Simulation summary

formula  symmetry  case  method  theoretical minimum vertical band gap [eV]  experiment
cubic BaO  F-43m  -  r2SCANh  4.609  BaO (NaCl type, Fm-3m): smallest direct gap 3.98 eV (single crystal, 2 K, direct gap at X point)
trigonal GaAl5P5Sb  P3m1  -  HISS  1.252  -
trigonal ordered GaTe0.125Se0.875  P3m1  -0.75% uniaxial deformation along [11-20]  r2SCAN+D3(BJ)  1.032  -
Sn2Ge4SeTe5  P3m1  -  HSE06  0.634  -